Calculated properties

baddeleyite (zirconia), $\mathrm{Zn_{Zr}}$ defect, charge -1, spin 1/2, about C1 symmetry, nucleus: Zr with 7 O at 2.06 to 2.28 Å, 2.13 Å from the atom with the most spin by r2SCAN on HSE06 geometries (remark: this charge is never the stable one) → ⁹¹Zr quadrupole coupling constant C$_Q$ 18.8 MHz, ∫(ρ↑ − ρ↓) dV over the atom's Voronoi cell -0.010 electrons
Ru(0001), with a quarter layer of O in hcp hollows (2×2), recoil ejection of O from the surface, kick 50° from the outward normal at a random open azimuth to the outermost O, which has 3 O-Ru bonds to the surface, 1.01 nm² cell at 0 K, single trajectory after a 13.49 eV recoil by r2SCAN molecular dynamics → force on O at 6.48 fs (positive back toward the surface) 3.59 eV/Å, force on O at 14.29 fs (positive back toward the surface) 3.72 eV/Å, force on O at 25.42 fs (positive back toward the surface) 1.79 eV/Å, force on O at 41.81 fs (positive back toward the surface) 0.42 eV/Å, force on O at 60.58 fs (positive back toward the surface) 0.09 eV/Å
the reaction Al(hfac)Cl2* → AlCl2* + hfac* on Al/Cu-terminated θ-CuAl2(101), hfac: hexafluoroacetylacetonate by harmonic transition-state theory on optB88-vdW//rev-vdW-DF2 (remark: the same calculation in rev-vdW-DF2 missed its lab check on barriers; DFT didn't follow the whole path) → log10 of the reactive uptake coefficient per gas-surface collision at T = 300 °C 0.0
(001)-oriented monoclinic HfO$_2$ after surface hydroxylation (7.6 × 10¹⁴ OH/cm² in bridging sites), O atom (in C4H13HfN2O; bonded to H and Hf, and to Hf of the surface) of the adsorbed product of the step O-Hf(NMe2)3* + H2O → O-Hf(NMe2)2(OH)* + HNMe2 (earlier: Hf(NMe2)4 binds at O-H and loses NMe2 as HNMe2), surface coverage 0.95 nm⁻² by PBEsol ΔSCF on r2SCAN+rVV10 geometries (remark: not checked against measurements; the product may have lower forms) → ΔBE(O 1s) vs. gas-phase H$_2$O (reference O bonded to 2 H) -2.98 eV
amorphous Ga2O3, O atom (of a hydroxyl; neighbours Ga at 1.83 Å (which has 4 O), Ga at 1.94 Å (4 O); H at 1.006 Å; 1.01 Å from the defect) at interstitial H (charge +1; as a hydroxyl; nearest metals Ga at 2.3 Å, Ga at 2.4 Å, Ga at 2.4 Å, Ga at 2.5 Å and Ga at 2.9 Å) by r2SCAN with a full core hole (remark: such values missed their lab check; a learned potential made the glass) → shift in the O K-edge absorption threshold with respect to the same atom without the defect 2.22 eV, change in oxygen K-edge X-ray absorption centroid energy from that of the same atom without the defect 1.26 eV
W migration along the fcc Ir Σ11 (113)[1-10] symmetric tilt GB by RPBE (remark: the same calculation in r2SCAN missed its lab check) → energy penalty for substitutional occupancy by W relative to its most stable state there 0.00 eV, excess energy of the W_Ir–V_Ir defect complex over the most favorable W state there 1.37 eV
oxygen atom transfer between Pt(CH$_2$CHCH$_2$)$_2$ and N$_2$O to give PtO(CH$_2$CHCH$_2$)$_2$ and N$_2$ in the gas phase by ωB97X-D3(BJ) → Hirshfeld stockholder charge of the first reactant's platinum atom 0.27 e, d(N–O) of the reacting bond in the second reactant 1.18 Å, Mayer's bond order for the reacting nitrogen-oxygen bond in the second-listed reactant 1.74, N Hirshfeld charge (reaction site, second reactant) 0.22 e
HZO (space group Pc, #7), $\mathrm{Rh_{Hf}}$ defect, polar orthorhombic phase, Hf and Zr in alternate (001) planes, charge +1, spin 1, about C1 symmetry, nucleus: Hf with 7 O at 2.02 to 2.40 Å, 3.43 Å from the atom with the most spin by r2SCAN on HSE06 geometries (remark: hardly checked against measurements for such a metal; the isotropic part lacks core polarization) → ¹⁷⁷Hf Fermi contact hyperfine interaction 3.39 MHz, dipolar ¹⁷⁷Hf hyperfine coupling constant T (A∥ = a$_{iso}$ + 2T) 0.59 MHz
wurtzite aluminum nitride (space group P6$_3$mc, #186), ($\mathrm{Si_{Al}}$–$\mathrm{C_{N}}$) defect complex, charge +1, spin 1/2, about Cs symmetry, nucleus: Al with 4 N at 1.88 to 1.94 Å, 2.95 Å from the atom with the most spin by r2SCAN on HSE06 geometries (remark: the isotropic part lacks core polarization) → ²⁷Al isotropic hyperfine coupling constant 7.50 MHz, axial part b of the aluminum-27 hyperfine interaction (A∥ = A$_{iso}$ + 2b) 0.34 MHz
rhombohedral bismuth selenide, $\mathrm{Ag_{Bi}}$ defect by DD-RSH-CAM (remark: a further charge may be stable; this method missed its lab check) → maximum stable charge state 0.00 e, minimum stable charge q$_{min}$ -2 e
the gas-phase protolysis Rh(OH)2Cl + H2O → Rh(OH)3 + HCl by transition-state theory with Eckart tunneling on r2SCAN-D4//ωB97X-D3(BJ) (remark: the same calculation in ωB97M-V missed its lab check on rates) → base-10 logarithm of the limiting high-pressure rate constant k$_∞$ in cm³ molecule⁻¹ s⁻¹ at 100 °C -19.4, base-10 logarithm of the limiting high-pressure rate constant k$_∞$ in cm³ molecule⁻¹ s⁻¹ at 200 °C -18.1, base-10 logarithm of the limiting high-pressure rate constant k$_∞$ in cm³ molecule⁻¹ s⁻¹ at 300 °C -17.2, base-10 logarithm of the limiting high-pressure rate constant k$_∞$ in cm³ molecule⁻¹ s⁻¹ at 400 °C -16.5
F/Si(100)-(2×1) with F-Si-Si-F dimers, etch step (*Si)2SiF2 + Cl2(g) → (*Si)SiClF2 + *SiCl (Cl2 breaking the Si-Si back bond; once the site has reacted with 1 F2), supercell cross-section 1.18 nm² by RPBE//r2SCAN+rVV10 (remark: not checked against measurements; the molecule's second half may instead land elsewhere or escape) → reaction energy from separated reactants to product -1.25 eV
an intermediate of the gas-phase ligand exchange Cu(dmap)2 + AlH(CH3)2 → CuH(dmap) + Al(dmap)(CH3)2, doublet, with both the old and the new bonds; dmap: 1-dimethylamino-2-propoxide by PW6B95-D3(BJ)//ωB97X-D3(BJ) (remark: not checked against measurements) → H − H(separated reactants) at 298 K -177.8 kJ mol⁻¹
otherwise clean GaN(10-10), one In in the nearest like top site (not bonded to the site), reaction CH3* + H* → CH4(g) (recombinative desorption) at two bonded surface atoms (Ga-CH3 and N-H), periodic surface cell, 1.32 nm² by ωB97M-V//r2SCAN+rVV10 (remark: not checked against measurements) → reaction energy to the separated products 1.75 eV, ΔE$_{rxn}$ (adsorbed products, before desorption) 1.46 eV, desorption energy of the volatile product 0.28 eV
vapor-phase ligand metathesis of PtCl₂(CO)₂ with SiF₄ giving PtClF(CO)₂ and SiClF₃ by ωB97M-V//ωB97X-D3(BJ) (remark: not checked against measurements) → Δ‡H at 298 K (singlet PES, referenced to separated reactants) 125.3 kJ mol⁻¹
a single F adatom on bare MgO(100) by r2SCAN+rVV10 → shortest adatom–Mg bond length at the saddle point of the hop with the lowest activation energy 1.99 Å, h$_{TS}$ of the easiest hop (zero at the clean surface's outermost atom) 1.63 Å, q$_{Bader}$ at the saddle point of the easiest hop -0.69 e, magnitude of the adatom's Hirshfeld spin moment at the transition state of the lowest-barrier hop 0.29 Bohr magnetons
XeF$_2$ on the (0001) surface of θ-TaN with a full NH layer in the positions of the next N, coverage 1.12 per nm², reacted: split into Xe (unbound) and 2 × HF (with H from the surface, unbound), 2 Xe-F bonds opened by r2SCAN+rVV10 (remark: not checked against measurements; an idealized termination) → adsorption energy with surface reaction, referenced to the gas-phase molecule (exothermic negative) -3.73 eV
polar orthorhombic (Pca21) HfO2 with Ba on 6.25% of the cation sites and compensating vacancies on 3.12% of the O sites, (001) film at -2% biaxial strain, one quasi-random Hf30Ba2O62 cell by r2SCAN+rVV10 (remark: not checked against measurements) → a-axis length 5.173 Å, cell parameter b 4.913 Å, c 5.171 Å
gas-phase reaction WH$_3$F$_3$ + H$_2$ → WH$_4$F$_2$ + HF by CCSD(T)//ωB97X-D3(BJ) (remark: the same calculation in ωB97M-V missed its lab check on activation energies; its basis overbinds saddles with such heavy atoms, so the barrier is probably too low) → Δ‡H at 298 K (singlet PES, referenced to separated reactants) 114.3 kJ mol⁻¹
reaction MoH2Cp2* → MoH2(cyclo[CCHCHCHCH])(Cp)* + H* on Si-terminated tetragonal MoSi2(112) precovered with 7.3 H per nm², cell cross-section 1.65 nm^2 by r2SCAN+rVV10//rev-vdW-DF2 (remark: the same calculation in rev-vdW-DF2 missed its lab check on clean surfaces' barriers; the clean surface's value is doubtful) → transition-state destabilization relative to the clean surface, both energies referenced to the gas (positive = less stable) -0.23 eV
Zn$_3$MgSe$_4$ (space group P-43m, #215), $\mathrm{Cr_{Zn}}$ defect, ordered alloy by r2SCAN → unpaired electron number in the q = +2 state 2, unpaired electron number in the q = +1 state 3, unpaired electron number in the q = 0 state 4, unpaired electron number in the q = -1 state 5, μ_Cr in the PAW sphere at defect charge state q = +2 2.33 Bohr magnetons, μ_Cr in the PAW sphere at defect charge state q = +1 2.88 Bohr magnetons
bare rhodium (111) substrate, band of the antisymmetric deformation of CH3 bonded to two Rh (the higher in wavenumber of 2 such; one mode per cell) at the reacting site before the step Me* + H* → CH4 (earlier: CH4 dissociates at a bond to H), supercell cross-section 1.0 nm² by r2SCAN+rVV10 (remark: such values missed their lab check in r2SCAN+rVV10) → harmonic vibrational wavenumber ν̃ 1445 cm⁻¹, harmonic band position after H → D exchange 1044 cm⁻¹
[Sc(H$_2$PO$_4$)$_2$(H$_2$O)$_4$]⁺(aq), octahedral, singlet, ligand bound by 2 phosphoryl O, protonated at phosphoryl O ×4; ligand, in any protonation state: phosphate by B3LYP-D4/C-PCM with no outer waters → shortest Sc–O(phosphoryl) bond length 2.018 Å, longest Sc–O(phosphoryl) bond length 2.026 Å, distance from Sc to the nearest coordinated water oxygen 2.155 Å, maximum Sc–O(water) bond length 2.192 Å
3C-SiC (space group F-43m), B on C's site next to B on C's site, 3C polytype, charge +1, spin 1/2, about Cs symmetry by DD-PBE0 on HSE06 geometries (remark: probably depends on the cell's size) → net spin magnetization summed over all B sites 0.22 electrons, net spin magnetization summed over all C sites 0.64 electrons, net spin magnetization summed over all Si sites 0.14 electrons
GaP:Se (F-43m, N_Se = 7.7×10²⁰ cm⁻³, 3.12% of P sites), periodic dopants in the neutral charge state, lattice vectors of the r2SCAN-relaxed undoped host by r2SCAN (remark: the same calculation in HSE06 missed its lab check) → Δm*$_{opt}$/m*$_{opt}$ due to SOC (rigid-band undoped host, same electron count) 0.0 %
α-cristobalite SiO2(101) with 4.9 single silanols per nm², C atom (in CHO2Ru; bonded to H and 2 O) of the adsorbed product of the step O-Ru(C5H5)* + HCOOH → O-Ru(O2CH)* + CpH (earlier: RuCp2 binds at O-H and loses Cp as CpH), coverage 0.61 per nm² by r2SCAN+rVV10 (remark: the product may have lower forms) → carbon–hydrogen bond length 1.09 Å, minimum C–O bond length 1.26 Å, largest bonded C–O distance 1.28 Å, vertical distance above the highest heavy atom of the adsorbate-free surface 1.7 Å
a Ga vacancy with added H near the interface of amorphous HfO2 on amorphous InGaZnO4, 1.0 Å into the amorphous InGaZnO4 from interface 1 by HISS (remark: one site in one model; the glass itself may hold the carrier; the defect moves or rebonds away from this site; includes a wider rearrangement of the stack; the same calculation in HSE06 missed its lab check) → (0/-2) charge transition level above the a-InGaZnO$_4$ VBM 3.08 eV
α-alumina (space group R-3c, #167), $\mathrm{Re_{Al}}$ defect, charge +1, spin 3/2, about C3 symmetry, nucleus: Al with 6 O at 1.85 to 1.97 Å, 3.3 Å from the atom with the most spin, mean of 3 alike by PBEsol on HSE06 geometries → ²⁷Al nuclear quadrupole coupling constant (NQCC) 1.68 MHz, ∫(ρ↑ − ρ↓) dV over the atom's Voronoi cell 0.007 electrons
bare W(110) slab, surface W atom (bonded to 10 W, and to 2 C and Co of the adsorbate; 0.1 Å below the adsorbate-free surface's top heavy atom) beside intact adsorbed CoCp(CO)2, surface coverage 0.88 nm⁻² by r2SCAN ΔSCF on r2SCAN+rVV10 geometries (remark: its lab check passed, but had no case like this; at best metastable, as a reacted form is lower) → BE(W 4f7/2) relative to the Fermi edge with single-line experimental calibration 30.93 eV, ΔBE(W 4f7/2) vs. the substrate peak -0.46 eV, initial-state contribution to the W 4f7/2 core-level shift relative to the substrate peak -0.42 eV, screening component of the substrate-referenced tungsten 4f7/2 binding-energy shift -0.04 eV
N on O's site in amorphous In-Ga-Zn oxide (In:Ga:Zn = 2:2:1), charge +1, as N bonded to an O, with O bonded to Ga at 1.82 Å, and N bonded to Ga at 1.95 Å, Ga at 2.10 Å, In at 2.14 Å by r2SCAN (remark: a learned potential made the glass) → O–N distance 1.468 Å, highest harmonic vibrational frequency of the defect atoms (host fixed) 900 cm⁻¹, net charge on that O (Bader partitioning) -0.84 e, net charge on that N (Bader partitioning) -0.90 e
amorphous Si3N4 with 4.3 NH2 and 4.3 NH per nm², etch step (*N)3Si(NH2) + HF(g) + NH3(g) → (*N)3SiF + NH3(g) + NH3(g) (HF replacing NH2, with NH3 as the proton's relay), at the Si that starts bonded to N at 1.73, N at 1.73, N at 1.79 and N at 1.79 Å, whose 1.73 Å bond breaks, 1.16 nm² cell by HSE06-D3(BJ)//r2SCAN+rVV10 (remark: not checked against measurements; its edge-sharing tetrahedra may be unusually reactive; one patch of a glass that a learned potential made; one site of one small amorphous model; the surface is metastable, as it has a lower form) → ΔE (separated reactants → separated products) -0.97 eV, reaction energy from separated reactants to adsorbed products -1.63 eV, energy required to desorb both gaseous products 0.66 eV
8-formula-unit SrTiO$_3$ perovskite supercell with 4 Ba substituted for Sr, one quasi-random cell, (111) film at 0% biaxial strain, space group Cc by r2SCAN+rVV10 (remark: not checked against measurements; for one orientation of the dopants) → computed bandgap energy 2.50 eV